Simulation summary

transition-state theory on HSE06-D3(BJ)//r2SCAN+rVV10 with a CCSD(T) cluster correction gives the etch step (*O)Si(OH)3 + H2O(g) → *OH + Si(OH)4(g) (H2O breaking the last Si-O back bond, with a neighbouring group of the surface as the proton's relay; once the site has reacted with 1 H2O) on OH-terminated α-quartz SiO2(0001) (geminal silanols, 9.7 OH/nm²) (simulation box with 1.44 nm² in-plane area) (remark: r2SCAN+rVV10 missed its lab check on barriers; a higher saddle may lie on the way) a log10 of the rate of crossing the barrier in s⁻¹ (from the gas at 1 Torr, per free site, 25 °C) of -21.9, a log10 of the rate of crossing the barrier in s⁻¹ (from the gas at 1 Torr, per free site, 250 °C) of -12.1, a log10 of the rate of crossing the barrier in s⁻¹ (from the gas at 1 Torr, per free site, 600 °C) of -6.8, a log10 of the rate constant of crossing the barrier in s⁻¹ (from the adsorbed state, 25 °C) of -19.9, a log10 of the rate constant of crossing the barrier in s⁻¹ (from the adsorbed state, 250 °C) of -6.3 and a log10 of the rate constant of crossing the barrier in s⁻¹ (from the adsorbed state, 600 °C) of 0.9. transition-state theory on RPBE//r2SCAN+rVV10 predicts that the etch step ClF3(g) → ClF2 (near the surface, with no covalent bond to it) + F (on 1 S), where the ClF2 is held as an anion (ClF3 breaking its Cl-F bond) on monolayer WS2 (simulation box with 1.39 nm² in-plane area) (remark: not checked against measurements) has a log10 of the rate of crossing the barrier in s⁻¹ (from the gas at 1 Torr, per free site, 25 °C) of -2.6, a log10 of the rate of crossing the barrier in s⁻¹ (from the gas at 1 Torr, per free site, 250 °C) of -0.5 and a log10 of the rate of crossing the barrier in s⁻¹ (from the gas at 1 Torr, per free site, 600 °C) of 0.8. transition-state theory on HSE06-D3(BJ)//r2SCAN+rVV10 with a CCSD(T) cluster correction predicts that the reaction SiH4(g) + Cl* → SiH3* + HCl(g) (exchange with a surface group; the two bonds swap partners) at a surface Ge atom on chlorine-terminated Ge(111) surface (slab model with a 1.25 nm² lateral cell) (remark: not checked against measurements) has a log10 of the rate of crossing the barrier in s⁻¹ (from the gas at 1 Torr, per free site, 300 °C) of -19.5, a log10 of the rate of crossing the barrier in s⁻¹ (from the gas at 1 Torr, per free site, 400 °C) of -16.1 and a log10 of the rate of crossing the barrier in s⁻¹ (from the gas at 1 Torr, per free site, 500 °C) of -13.7. transition-state theory on ωB97M-V//r2SCAN+rVV10 gives the ligand transfer F* + AlCl(CH3)2 → CH3* + AlFCl(CH3), which hands CH3 to a top Hf atom (originally bonded to 5 F and 3 O; already with 1 CH3 in place of as many F) on fluorinated (-111) surface of monoclinic HfO2 with 18.3 F atoms per nm² (periodic surface cell, 1.31 nm² in area) (remark: r2SCAN+rVV10 missed its lab check on barriers; a higher saddle may lie on the way; a lower path may exist; a surface atom is also pulled from its site; the barrier may be largely the molecule's release from another site; the products lie above the transition state; the starting surface has a lower form; the surface is metastable, as it has a lower form) a log10 of the rate of crossing the barrier in s⁻¹ (from the gas at 1 Torr, per free site, 350 °C) of -1.3, a log10 of the rate constant of crossing the barrier in s⁻¹ (from the adsorbed state, 150 °C) of -5.4, a log10 of the rate constant of crossing the barrier in s⁻¹ (from the adsorbed state, 250 °C) of -2.0 and a log10 of the rate constant of crossing the barrier in s⁻¹ (from the adsorbed state, 350 °C) of 0.3. transition-state theory on RPBE//r2SCAN+rVV10 predicts that the reaction C2H4(g) → C2H4* (addition to dangling bonds; one C atom bonds to each site) at neighbouring atoms of two dimers in one row (bare Si and bare Si) on clean Si(001)-2x1 (slab model with a 2.36 nm² lateral cell) (remark: r2SCAN+rVV10 missed its lab check on barriers; a state with two lone dangling bonds may have a lower, spin-polarized form) has a log10 of the rate of crossing the barrier in s⁻¹ (from the gas at 1 Torr, per free site, 600 °C) of 1.8, a log10 of the rate of crossing the barrier in s⁻¹ (from the gas at 1 Torr, per free site, 800 °C) of 1.9 and a log10 of the rate of crossing the barrier in s⁻¹ (from the gas at 1 Torr, per free site, 1000 °C) of 2.0. transition-state theory on rev-vdW-DF2//r2SCAN+rVV10 predicts that the etch step (*N)2Si(OH)2 + HCOOH(g) → (*N)Si(OCHO)(OH)2 + *NH (HCOOH breaking the Si-N back bond; once the site has reacted with 1 H2O; the site also has a dative bond to *NH2) on β-Si3N4(0001) with 6.0 NH2 and 6.0 NH per nm² (1.50 nm² cell) (remark: r2SCAN+rVV10 missed its lab check on barriers) has a log10 of the rate of crossing the barrier in s⁻¹ (from the gas at 1 Torr, per free site, 25 °C) of -35.6, a log10 of the rate of crossing the barrier in s⁻¹ (from the gas at 1 Torr, per free site, 250 °C) of -20.2, a log10 of the rate of crossing the barrier in s⁻¹ (from the gas at 1 Torr, per free site, 600 °C) of -11.8, a log10 of the rate constant of crossing the barrier in s⁻¹ (from the adsorbed state, 25 °C) of -35.4, a log10 of the rate constant of crossing the barrier in s⁻¹ (from the adsorbed state, 250 °C) of -15.2 and a log10 of the rate constant of crossing the barrier in s⁻¹ (from the adsorbed state, 600 °C) of -4.4. transition-state theory on ωB97M-V//r2SCAN+rVV10 gives the reaction O-SiMe2(NMe2)* + H2O → O-SiMe2(OH)* + HNMe2 (co-reactant's ligand exchange; following O-H* + SiMe2(NMe2)2 → O-SiMe2(NMe2)* + HNMe2; the grafted Si is bonded to one O of the surface) on hydroxylated α-Al2O3(0001), with 15.3 bridging OH per nm² (1.37 nm² cell) (remark: r2SCAN+rVV10 missed its lab check on barriers) a log10 of the rate of crossing the barrier in s⁻¹ (from the gas at 1 Torr, per free site, 100 °C) of -13.4, a log10 of the rate of crossing the barrier in s⁻¹ (from the gas at 1 Torr, per free site, 200 °C) of -10.3, a log10 of the rate of crossing the barrier in s⁻¹ (from the gas at 1 Torr, per free site, 300 °C) of -8.2, a log10 of the rate of crossing the barrier in s⁻¹ (from the gas at 1 Torr, per free site, 400 °C) of -6.8, a log10 of the rate constant of crossing the barrier in s⁻¹ (from the adsorbed state, 100 °C) of -10.6 and a log10 of the rate constant of crossing the barrier in s⁻¹ (from the adsorbed state, 200 °C) of -6.0. transition-state theory on r2SCAN+rVV10 gives the reaction O-GaCl2* + H2O → O-GaCl(OH)* + HCl (co-reactant's ligand exchange; following O-H* + GaCl3 → O-GaCl2* + HCl; the grafted Ga is bonded to one O and one OH of the surface) on a-InGaZnO4 surface with an areal OH density of 6.9 × 10¹⁴ cm⁻² (simulation box cross-sectional area: 1.16 nm2) (remark: this method missed its lab check on barriers; one patch of a glass that a learned potential made; the barrier may be largely the molecule's release from another site; the products lie above the transition state) a log10 of the rate of crossing the barrier in s⁻¹ (from the gas at 1 Torr, per free site, 200 °C) of 0.7, a log10 of the rate of crossing the barrier in s⁻¹ (from the gas at 1 Torr, per free site, 300 °C) of 1.0, a log10 of the rate of crossing the barrier in s⁻¹ (from the gas at 1 Torr, per free site, 400 °C) of 1.2, a log10 of the rate constant of crossing the barrier in s⁻¹ (from the adsorbed state, 100 °C) of -1.1, a log10 of the rate constant of crossing the barrier in s⁻¹ (from the adsorbed state, 200 °C) of 2.0 and a log10 of the rate constant of crossing the barrier in s⁻¹ (from the adsorbed state, 300 °C) of 4.0. transition-state theory on ωB97M-V//r2SCAN+rVV10 predicts that the reaction C2H4(g) → C2H4* (addition to dangling bonds; one C atom bonds to the bare site) at a bare C atom at a step's edge on 4H-SiC(0001) with single-bilayer steps and hydrogen passivation everywhere but the reaction site (next to an H-covered C atom, in-plane cell area 2.62 nm²) (remark: r2SCAN+rVV10 missed its lab check on barriers) has a log10 of the rate of crossing the barrier in s⁻¹ (from the gas at 1 Torr, per free site, 1100 °C) of 1.5, a log10 of the rate of crossing the barrier in s⁻¹ (from the gas at 1 Torr, per free site, 1350 °C) of 1.7 and a log10 of the rate of crossing the barrier in s⁻¹ (from the gas at 1 Torr, per free site, 1600 °C) of 1.9. transition-state theory on RPBE//r2SCAN+rVV10 predicts that the reaction NH3(g) + C2H5* → NH2* + C2H6(g) (exchange with a surface group; the molecule's H atom bonds to the surface group's C atom, and the rest of the molecule stays on the surface) at a surface Ga atom on otherwise clean GaN(11-20) surface (next to an H-covered N atom, in-plane cell area 1.14 nm²) (remark: not checked against measurements) has a log10 of the rate of crossing the barrier in s⁻¹ (from the gas at 1 Torr, per free site, 700 °C) of -2.5, a log10 of the rate of crossing the barrier in s⁻¹ (from the gas at 1 Torr, per free site, 900 °C) of -1.7, a log10 of the rate of crossing the barrier in s⁻¹ (from the gas at 1 Torr, per free site, 1100 °C) of -1.0, a log10 of the rate constant of crossing the barrier in s⁻¹ (from the adsorbed state, 700 °C) of 4.3, a log10 of the rate constant of crossing the barrier in s⁻¹ (from the adsorbed state, 900 °C) of 5.8 and a log10 of the rate constant of crossing the barrier in s⁻¹ (from the adsorbed state, 1100 °C) of 6.8. transition-state theory on RPBE//r2SCAN+rVV10 gives the ligand transfer F* + SiCl4 → Cl* + SiFCl3, which hands Cl to a top Al atom (originally bonded to 5 F) on amorphous AlF3 (periodic surface cell, 1.39 nm² in area) (remark: r2SCAN+rVV10 missed its lab check on barriers; a higher saddle may lie on the way; one site of one small amorphous model; the barrier may be largely the molecule's release from another site) a log10 of the rate of crossing the barrier in s⁻¹ (from the gas at 1 Torr, per free site, 150 °C) of -13.9, a log10 of the rate of crossing the barrier in s⁻¹ (from the gas at 1 Torr, per free site, 250 °C) of -11.1 and a log10 of the rate of crossing the barrier in s⁻¹ (from the gas at 1 Torr, per free site, 350 °C) of -9.2. transition-state theory on rev-vdW-DF2//r2SCAN+rVV10 gives the reaction Si2H6(g) + H* → SiH3* + SiH4(g) (exchange with a surface group; the molecule's Si atom gives one of its own H atoms to the leaving group, and takes the surface's) at a surface Si atom on H-covered Si(001)-2×1, with one Ge atom just under the site (slab model with a 2.36 nm² lateral cell) (remark: not checked against measurements) a log10 of the rate of crossing the barrier in s⁻¹ (from the gas at 1 Torr, per free site, 400 °C) of -8.5, a log10 of the rate of crossing the barrier in s⁻¹ (from the gas at 1 Torr, per free site, 600 °C) of -5.9, a log10 of the rate of crossing the barrier in s⁻¹ (from the gas at 1 Torr, per free site, 800 °C) of -4.3, a log10 of the rate of crossing the barrier in s⁻¹ (from the gas at 1 Torr, per free site, 1000 °C) of -3.1, a log10 of the rate constant of crossing the barrier in s⁻¹ (from the adsorbed state, 400 °C) of -0.3 and a log10 of the rate constant of crossing the barrier in s⁻¹ (from the adsorbed state, 600 °C) of 2.7. transition-state theory on r2SCAN+rVV10 predicts that the reaction SiH2Cl2(g) → SiH2Cl* + Cl* (dissociative adsorption; SiH2Cl goes to the Ge atom and Cl to the Si atom) at the two atoms of one dimer (bare Si and bare Ge) on Si0.75Ge0.25(001) 2×1 surface with spectator H adatoms away from the reaction site, its in-plane lattice fixed to that of Si (−1.0% strain) (slab model with a 2.36 nm² lateral cell) (remark: this method missed its lab check on barriers; a barrierless path may exist; one random arrangement of the alloy) has a log10 of the rate of crossing the barrier in s⁻¹ (from the gas at 1 Torr, per free site, 400 °C) of 2.5, a log10 of the rate of crossing the barrier in s⁻¹ (from the gas at 1 Torr, per free site, 600 °C) of 2.3, a log10 of the rate of crossing the barrier in s⁻¹ (from the gas at 1 Torr, per free site, 800 °C) of 2.1, a log10 of the rate of crossing the barrier in s⁻¹ (from the gas at 1 Torr, per free site, 1000 °C) of 2.1, a log10 of the rate constant of crossing the barrier in s⁻¹ (from the adsorbed state, 400 °C) of 10.8 and a log10 of the rate constant of crossing the barrier in s⁻¹ (from the adsorbed state, 600 °C) of 11.0.